formula, space group, theory, remark, "E_mix (ref. GdAg and LiAg, both Pm3̄m) [meV atom⁻¹]"
Ag₄GdLi₃, Im3̄m, PBEsol, doubtful: the cell and its end members may not have kept one structure, 124.2